First-principles data

crystal, space group, method, E_C − E_F at the n-type doping limit [eV], VBM-referenced Fermi energy at the hole-doping limit [eV]
CdAg2SiTe3S, "Cm, No. 8", "the study of doping limits (r2SCAN+rVV10, against HSE06's band edges)", 0.76, 0.04
KNd2NbO6, C2/m, "the study of doping limits (r2SCAN, against HSE06's band edges)", 0.36, 1.36
Zn2CdMgTe4, "I-42m, No. 121", "the study of doping limits (r2SCAN, against HSE06's band edges)", 0.10, -0.18
GaCdSbTe, "R3m, No. 160", "the study of doping limits (r2SCAN, against HSE06's band edges)", -0.497, -0.06